Simulation summary

formula	method	remark	result
In₀.₂₅Ga₀.₇₅As₀.₀₆₂₅Sb₀.₉₃₇₅–AlSb₀.₇₅As₀.₂₅ heterointerface, (001) orientation, at the in-plane lattice constant of GaSb	HSE06 + SOC	-	ΔE_c (AlSb0.75As0.25 relative to In0.25Ga0.75As0.0625Sb0.9375) 0.442 eV; ΔE_v (In0.25Ga0.75As0.0625Sb0.9375 relative to AlSb0.75As0.25) 0.593 eV; calculated band gap of In₀.₂₅Ga₀.₇₅As₀.₀₆₂₅Sb₀.₉₃₇₅ 0.345 eV; calculated band gap of AlSb0.75As0.25 1.38 eV
Ga0.625In0.375As–In0.8125Al0.1875As0.0625P0.9375 heterointerface, (001) orientation, at the in-plane lattice constant of Ga0.625In0.375As	HSE06 + SOC	-	ΔE_c (In0.8125Al0.1875As0.0625P0.9375 relative to Ga0.625In0.375As) 0.484 eV; ΔE_v (Ga0.625In0.375As relative to In0.8125Al0.1875As0.0625P0.9375) 0.523 eV; calculated band gap of Ga0.625In0.375As 0.743 eV; calculated band gap of In₀.₈₁₂₅Al₀.₁₈₇₅As₀.₀₆₂₅P₀.₉₃₇₅ 1.75 eV
GaSb₀.₆₂₅P₀.₃₇₅–GaAs heterointerface, (001) orientation, at the in-plane lattice constant of GaAs	HSE06 + SOC	-	ΔE_c (GaAs relative to GaSb0.625P0.375) -0.258 eV; calculated band gap of GaAs 1.30 eV
PbTiO₃–CaSnO₃ heterointerface, (001) orientation, at the in-plane lattice constant of NdGaO₃	a dielectric-dependent hybrid + SOC	this method failed a lab check: barrier for electrons	ΔE_c (CaSnO₃ relative to PbTiO₃) 0.998 eV
PbTiO₃–NaSb₀.₇₅Ta₀.₂₅O₃ heterointerface, (001) orientation, at the in-plane lattice constant of CaTiO₃	a dielectric-dependent hybrid + SOC	this method failed a lab check: barrier for electrons	ΔE_c (NaSb0.75Ta0.25O3 relative to PbTiO3) 0.387 eV
Ga₀.₃₁₂₅In₀.₆₈₇₅As–In₀.₂₅Al₀.₇₅As₀.₆₂₅Sb₀.₃₇₅ heterointerface, (001) orientation, at the in-plane lattice constant of InP	HSE06 + SOC	-	ΔE_c (In0.25Al0.75As0.625Sb0.375 relative to Ga0.3125In0.6875As) 1.08 eV; ΔE_v (Ga0.3125In0.6875As relative to In0.25Al0.75As0.625Sb0.375) -0.0585 eV; calculated band gap of Ga0.3125In0.6875As 0.477 eV; calculated band gap of In₀.₂₅Al₀.₇₅As₀.₆₂₅Sb₀.₃₇₅ 1.50 eV
Al0.3125Ga0.6875As0.5Sb0.5/InP on InP(001)	HSE06 + SOC	-	ΔE_c (InP relative to Al₀.₃₁₂₅Ga₀.₆₈₇₅As₀.₅Sb₀.₅) -0.458 eV; ΔE_v (Al₀.₃₁₂₅Ga₀.₆₈₇₅As₀.₅Sb₀.₅ relative to InP) 0.691 eV; calculated band gap of Al₀.₃₁₂₅Ga₀.₆₈₇₅As₀.₅Sb₀.₅ 1.15 eV; calculated band gap of InP 1.38 eV
KNbO₃–KTaO₃ heterointerface, (001) orientation, at the in-plane lattice constant of SrTiO₃	a dielectric-dependent hybrid + SOC	this method failed a lab check: barrier for electrons	ΔE_c (KTaO₃ relative to KNbO₃) 0.672 eV
In₀.₅Al₀.₁₂₅Ga₀.₃₇₅As–In₀.₃₁₂₅Al₀.₆₈₇₅As₀.₈₇₅P₀.₁₂₅ heterointerface, (001) orientation, at the in-plane lattice constant of InP	HSE06 + SOC	-	ΔE_c (In₀.₃₁₂₅Al₀.₆₈₇₅As₀.₈₇₅P₀.₁₂₅ relative to In₀.₅Al₀.₁₂₅Ga₀.₃₇₅As) 0.696 eV; ΔE_v (In₀.₅Al₀.₁₂₅Ga₀.₃₇₅As relative to In₀.₃₁₂₅Al₀.₆₈₇₅As₀.₈₇₅P₀.₁₂₅) 0.243 eV; calculated band gap of In₀.₅Al₀.₁₂₅Ga₀.₃₇₅As 0.825 eV
Ge₀.₅Si₀.₅–Ge₀.₉₆₈₇₅Si₀.₀₃₁₂₅ heterointerface, (001) orientation, at the in-plane lattice constant of Si₀.₂₅Ge₀.₇₅	HSE06 + SOC	-	ΔE_c (Ge0.96875Si0.03125 relative to Ge0.5Si0.5) 0.297 eV; ΔE_v (Ge0.5Si0.5 relative to Ge0.96875Si0.03125) -0.386 eV; calculated band gap of Ge0.5Si0.5 0.829 eV; calculated band gap of Ge0.96875Si0.03125 0.740 eV
Ga₀.₅In₀.₅As–In₀.₉₃₇₅Ga₀.₀₆₂₅As₀.₅P₀.₅ heterointerface, (001) orientation, at the in-plane lattice constant of InP	HSE06 + SOC	-	ΔE_c (In0.9375Ga0.0625As0.5P0.5 relative to Ga0.5In0.5As) 0.0610 eV; ΔE_v (Ga0.5In0.5As relative to In0.9375Ga0.0625As0.5P0.5) 0.142 eV; calculated band gap of Ga0.5In0.5As 0.652 eV; calculated band gap of In₀.₉₃₇₅Ga₀.₀₆₂₅As₀.₅P₀.₅ 0.854 eV
Ga₀.₄₃₇₅In₀.₅₆₂₅As–In₀.₁₂₅Ga₀.₈₇₅As₀.₆₂₅Sb₀.₃₇₅ heterointerface, (001) orientation, at the in-plane lattice constant of InP	HSE06 + SOC	-	ΔE_c (In0.125Ga0.875As0.625Sb0.375 relative to Ga0.4375In0.5625As) 0.322 eV; ΔE_v (Ga0.4375In0.5625As relative to In0.125Ga0.875As0.625Sb0.375) -0.327 eV; calculated band gap of Ga0.4375In0.5625As 0.601 eV; calculated band gap of In₀.₁₂₅Ga₀.₈₇₅As₀.₆₂₅Sb₀.₃₇₅ 0.596 eV
BiScO₃–NaNb₀.₅Ta₀.₅O₃ heterointerface, (001) orientation, at the in-plane lattice constant of KTaO₃	a dielectric-dependent hybrid + SOC	this method failed a lab check: barrier for electrons	ΔE_c (NaNb0.5Ta0.5O3 relative to BiScO3) -0.686 eV
Ga₀.₈₁₂₅In₀.₁₈₇₅As–AlP₀.₆₈₇₅As₀.₃₁₂₅ heterointerface, (001) orientation, at the in-plane lattice constant of GaAs	HSE06 + SOC	-	ΔE_c (AlP0.6875As0.3125 relative to Ga0.8125In0.1875As) -0.0293 eV; ΔE_v (Ga0.8125In0.1875As relative to AlP0.6875As0.3125) 0.875 eV; calculated band gap of Ga0.8125In0.1875As 1.03 eV; calculated band gap of AlP0.6875As0.3125 1.88 eV
In0.3125Ga0.6875As0.125Sb0.875/In0.5Al0.5As0.25Sb0.75 on GaSb(001)	HSE06 + SOC	-	ΔE_c (In₀.₅Al₀.₅As₀.₂₅Sb₀.₇₅ relative to In₀.₃₁₂₅Ga₀.₆₈₇₅As₀.₁₂₅Sb₀.₈₇₅) 0.393 eV; ΔE_v (In₀.₃₁₂₅Ga₀.₆₈₇₅As₀.₁₂₅Sb₀.₈₇₅ relative to In₀.₅Al₀.₅As₀.₂₅Sb₀.₇₅) 0.256 eV; calculated band gap of In₀.₃₁₂₅Ga₀.₆₈₇₅As₀.₁₂₅Sb₀.₈₇₅ 0.333 eV; calculated band gap of In₀.₅Al₀.₅As₀.₂₅Sb₀.₇₅ 0.983 eV
In0.5Ga0.5P/In0.5Al0.5P on GaAs(001)	HSE06 + SOC	-	ΔE_c (In₀.₅Al₀.₅P relative to In₀.₅Ga₀.₅P) -0.0130 eV; ΔE_v (In₀.₅Ga₀.₅P relative to In₀.₅Al₀.₅P) 0.259 eV; calculated band gap of In₀.₅Ga₀.₅P 1.92 eV; calculated band gap of In₀.₅Al₀.₅P 2.16 eV
Hg0.0625Zn0.9375Te/MgSe0.75Te0.25 on Zn0.5625Cd0.4375Te(001)	HSE06 + SOC	-	ΔE_c (MgSe₀.₇₅Te₀.₂₅ relative to Hg₀.₀₆₂₅Zn₀.₉₃₇₅Te) 0.0951 eV; ΔE_v (Hg₀.₀₆₂₅Zn₀.₉₃₇₅Te relative to MgSe₀.₇₅Te₀.₂₅) 1.09 eV; calculated band gap of Hg₀.₀₆₂₅Zn₀.₉₃₇₅Te 1.58 eV; calculated band gap of MgSe₀.₇₅Te₀.₂₅ 2.76 eV
β-In₀.₂₅Al₀.₇₅GaO₃–β-Ga₀.₅Al₁.₅O₃ heterointerface, (010) orientation, at the in-plane lattice constant of β-Al₀.₅Ga₁.₅O₃	a dielectric-dependent hybrid + SOC	-	ΔE_c (β-Ga0.5Al1.5O3 relative to β-In0.25Al0.75GaO3) 0.988 eV; calculated band gap of β-In0.25Al0.75GaO3 5.61 eV; calculated band gap of β-Ga0.5Al1.5O3 6.78 eV
InAs–InP₀.₆₂₅As₀.₃₇₅ heterointerface, (001) orientation, at the in-plane lattice constant of AlSb	HSE06 + SOC	-	ΔE_c (InP0.625As0.375 relative to InAs) 0.287 eV; ΔE_v (InAs relative to InP0.625As0.375) 0.112 eV; calculated band gap of InAs 0.175 eV; calculated band gap of InP0.625As0.375 0.575 eV
PbTiO₃–CaSnO₃ heterointerface, (001) orientation, at the in-plane lattice constant of GdScO₃	a dielectric-dependent hybrid + SOC	this method failed a lab check: barrier for electrons	ΔE_c (CaSnO₃ relative to PbTiO₃) 0.643 eV
Hg0.6875Zn0.3125Te/Cd0.875Mg0.125Se0.375Te0.625 on CdTe(001)	HSE06 + SOC	-	ΔE_c (Cd₀.₈₇₅Mg₀.₁₂₅Se₀.₃₇₅Te₀.₆₂₅ relative to Hg₀.₆₈₇₅Zn₀.₃₁₂₅Te) 0.538 eV; ΔE_v (Hg₀.₆₈₇₅Zn₀.₃₁₂₅Te relative to Cd₀.₈₇₅Mg₀.₁₂₅Se₀.₃₇₅Te₀.₆₂₅) 0.519 eV; calculated band gap of Hg₀.₆₈₇₅Zn₀.₃₁₂₅Te 0.176 eV; calculated band gap of Cd₀.₈₇₅Mg₀.₁₂₅Se₀.₃₇₅Te₀.₆₂₅ 1.23 eV
Cd₀.₇₅Hg₀.₂₅Te–CdTe heterointerface, (001) orientation, at the in-plane lattice constant of CdTe	HSE06 + SOC	-	ΔE_c (CdTe relative to Cd0.75Hg0.25Te) 0.325 eV; ΔE_v (Cd0.75Hg0.25Te relative to CdTe) 0.136 eV; calculated band gap of Cd0.75Hg0.25Te 0.805 eV; calculated band gap of CdTe 1.27 eV
GaAs0.0625Sb0.9375/AlAs on In0.47Al0.53As(110)	HSE06 + SOC	-	ΔE_c (AlAs relative to GaAs₀.₀₆₂₅Sb₀.₉₃₇₅) 0.0809 eV; ΔE_v (GaAs₀.₀₆₂₅Sb₀.₉₃₇₅ relative to AlAs) 1.36 eV; calculated band gap of GaAs₀.₀₆₂₅Sb₀.₉₃₇₅ 0.382 eV; calculated band gap of AlAs 1.83 eV
Ge₀.₀₃₁₂₅Si₀.₉₆₈₇₅–Ge heterointerface, (001) orientation, at the in-plane lattice constant of Si₀.₇₅Ge₀.₂₅	HSE06 + SOC	-	ΔE_c (Ge relative to Ge0.03125Si0.96875) 0.527 eV; ΔE_v (Ge0.03125Si0.96875 relative to Ge) -0.914 eV; calculated band gap of Ge0.03125Si0.96875 0.970 eV; calculated band gap of Ge 0.583 eV
NaSbO₃–AgNbO₃ heterointerface, (001) orientation, at the in-plane lattice constant of NdGaO₃	a dielectric-dependent hybrid + SOC	this method failed a lab check: barrier for electrons	ΔE_c (AgNbO₃ relative to NaSbO₃) 0.290 eV
β-AlGaO₃–β-Ga₀.₇₅Al₁.₂₅O₃ heterointerface, (2̄01) orientation, at the in-plane lattice constant of β-Al₀.₂₅Ga₁.₇₅O₃	a dielectric-dependent hybrid + SOC	-	ΔE_c (β-Ga0.75Al1.25O3 relative to β-AlGaO3) 0.190 eV; calculated band gap of β-AlGaO₃ 6.14 eV; calculated band gap of β-Ga0.75Al1.25O3 6.44 eV
In₀.₇₅Ga₀.₂₅As₀.₄₃₇₅P₀.₅₆₂₅–InP heterointerface, (001) orientation, at the in-plane lattice constant of InP	HSE06 + SOC	-	ΔE_c (InP relative to In₀.₇₅Ga₀.₂₅As₀.₄₃₇₅P₀.₅₆₂₅) 0.156 eV; ΔE_v (In₀.₇₅Ga₀.₂₅As₀.₄₃₇₅P₀.₅₆₂₅ relative to InP) 0.229 eV; calculated band gap of In₀.₇₅Ga₀.₂₅As₀.₄₃₇₅P₀.₅₆₂₅ 0.999 eV; calculated band gap of InP 1.38 eV
β-Ga1.75Al0.25O3–β-In0.25Al0.75GaO3 heterointerface, (010) orientation, at the in-plane lattice constant of β-Ga1.75Al0.25O3	a dielectric-dependent hybrid + SOC	-	ΔE_c (β-In0.25Al0.75GaO3 relative to β-Ga1.75Al0.25O3) 0.250 eV; calculated band gap of β-Ga1.75Al0.25O3 5.31 eV; calculated band gap of β-In0.25Al0.75GaO3 5.58 eV
In0.75Ga0.25As/In0.625Al0.3125Ga0.0625As on InP(001)	HSE06 + SOC	-	ΔE_c (In₀.₆₂₅Al₀.₃₁₂₅Ga₀.₀₆₂₅As relative to In₀.₇₅Ga₀.₂₅As) 0.387 eV; ΔE_v (In₀.₇₅Ga₀.₂₅As relative to In₀.₆₂₅Al₀.₃₁₂₅Ga₀.₀₆₂₅As) 0.195 eV; calculated band gap of In₀.₇₅Ga₀.₂₅As 0.448 eV; calculated band gap of In₀.₆₂₅Al₀.₃₁₂₅Ga₀.₀₆₂₅As 1.03 eV
Ge/Si0.25Ge0.75 on Ge0.875Sn0.125(001)	HSE06 + SOC	-	ΔE_c (Si₀.₂₅Ge₀.₇₅ relative to Ge) -0.0536 eV; ΔE_v (Ge relative to Si₀.₂₅Ge₀.₇₅) 0.119 eV; calculated band gap of Ge 0.401 eV; calculated band gap of Si₀.₂₅Ge₀.₇₅ 0.467 eV
CdSe/Zn0.5Mg0.5Te on ZnTe(001)	HSE06 + SOC	-	ΔE_c (Zn₀.₅Mg₀.₅Te relative to CdSe) 1.61 eV; ΔE_v (CdSe relative to Zn₀.₅Mg₀.₅Te) -0.570 eV; calculated band gap of CdSe 1.38 eV; calculated band gap of Zn₀.₅Mg₀.₅Te 2.42 eV
In₀.₃₁₂₅Al₀.₁₈₇₅Ga₀.₅N–AlN heterointerface, (0001) orientation, at the in-plane lattice constant of GaN	HSE06 + SOC	-	ΔE_c (AlN relative to In₀.₃₁₂₅Al₀.₁₈₇₅Ga₀.₅N) 2.01 eV; calculated band gap of In₀.₃₁₂₅Al₀.₁₈₇₅Ga₀.₅N 2.33 eV; calculated band gap of AlN 5.08 eV